[r2SCAN+rVV10] cesium iodide CsI₂ [C2/m]: distance to the next valence band = 0.39 eV
[DFT-r2SCAN] actinium mercury oxide Ac₂HgO₄ [C2/m]: hole mass (along b) = 5.2 m_e, hole mass (at 3° from a) = 5.7 m_e, hole mass (at 3° from the normal to the ab plane) = 46 m_e
[r2SCAN+rVV10] Ag₂CdGeTe₂Se₂ [C2]: bulk over shear modulus = 3.26, longitudinal sound speed = 3.21 km/s, transverse sound speed = 1.50 km/s, mean sound speed = 1.69 km/s, Debye temperature = 164 K, minimum lattice thermal conductivity = 0.37 W/(m K)
[DFT-r2SCAN] lanthanum nickel copper silicide La₂NiCuSi₄ [Amm2]: bulk modulus = 107 GPa
[DFT-r2SCAN] MnCo₂Pt₉ intermetallic [P4/mmm]: nearest neighbours (Co–Pt) = 2.73 Å, nearest neighbours (Pt–Pt) = 2.73 Å, nearest neighbours (Mn–Pt) = 2.74 Å
[DFT-HSE06] lithium gadolinium copper fluoride LiGdCu₂F₈ [I222]: calculated least direct gap = 5.32 eV
[r2SCAN+rVV10] thallium palladium selenide TlPdSe [C2/m]: states at the Fermi level = 0.12 per eV per atom
[r2SCAN+rVV10] Rb2CrNp2S6 [C2/m]: nearest neighbours (Cr–S) = 2.49 Å, nearest neighbours (Np–S) = 2.73 Å, nearest neighbours (Rb–S) = 3.28 Å
[r2SCAN shifted to the HSE06 gap] Cs3NaSi4 [Cmcm]: refractive index at 589 nm (along a) = 3.35, refractive index at 589 nm (along b) = 3.27, refractive index at 589 nm (along c) = 3.17
[DFT-r2SCAN] lead technetium fluoride PbTcF₆ [C2/m]: electron mass (along b) = 25 m_e, electron mass (along a) = 45 m_e
[DFT-r2SCAN] rubidium plutonium oxide Rb₅PuO₆ [C2/m]: energy of formation = -2.05 eV/atom
[r2SCAN+rVV10] K₃AcAs₂S₈ [C2/c]: energy of formation = -1.12 eV/atom
[DFT-r2SCAN] Pd₆Cu₂Zn intermetallic [Fmmm]: mean Bader charge (Pd) = -0.17 e, mean Bader charge (Cu) = 0.25 e, mean Bader charge (Zn) = 0.55 e
[r2SCAN+rVV10] Tl₂CaCl₃F [Immm]: volume = 27.1 Å³/atom
[DFT-r2SCAN] Ca₃Cu₄Al₂ intermetallic [C2/m]: colour CIELAB (L*) = 85, colour CIELAB (a*) = -2, colour CIELAB (b*) = 1, colour CIELAB (C*) = 3
[DFT-r2SCAN] potassium sodium copper selenide KNaCu₂Se₂ [P3̄m1]: field gradient Vzz (Se) = -8.76 ×10²¹ V/m², field gradient's asymmetry (Se) = 0.00
[DFT-r2SCAN] zirconium aluminum silicide Zr₄AlSi [I422]: unscreened plasma energy of free electrons = 3.34 eV, least unscreened plasma energy over polarisations = 3.19 eV, lowest plasmon = 16.96 eV, sunlight absorbed by an opaque piece = 44 %, daylight through a 10 nm film = 25 %, width of hyperbolic range = 0.00 eV
[DFT-r2SCAN] francium potassium lanthanum fluoride Fr₂KLaF₆ [Fm3̄m]: mean electron mass = 0.44 m_e
[r2SCAN+rVV10] Cs₂TeBr₄Cl₂ [I4/mmm]: electron density of states mass = 1.3 m_e, effective density of conduction states at 300 K = 3.6e+19 per cm³, distance to the next conduction band = 0.97 eV, hole mass = 1.5 m_e, hole density of states mass = 3.5 m_e, effective density of valence states at 300 K = 1.7e+20 per cm³
[DFT-r2SCAN] yttrium americium nitride YAm₃N₄ [Cmmm]: net moment = 2.25 μB/atom
[DFT-r2SCAN] B2 YbAu: reflectance (450 nm) = 30 %, reflectance (550 nm) = 47 %, reflectance (633 nm) = 65 %, reflectance (650 nm) = 69 %
[DFT-r2SCAN] yttrium tungsten aluminum germanide Y₃WAl₃Ge₂ [P6̄2m]: resistivity times mean free path along worst axis = 66.9 ×10⁻¹⁶ Ω m²
[DFT-HSE06] cesium lanthanum cadmium bromide CsLaCdBr₆ [P3̄1c]: calculated band gap = 4.67 eV
[r2SCAN+rVV10] cesium lithium thallium bromide Cs₂LiTlBr₅ [Cmc2₁]: states at the Fermi level per eV per atom of its element (Tl 6s) = 0.29, states at the Fermi level per eV per atom of its element (Tl 6p) = 0.040, states at the Fermi level per eV per atom of its element (Br 4p) = 0.089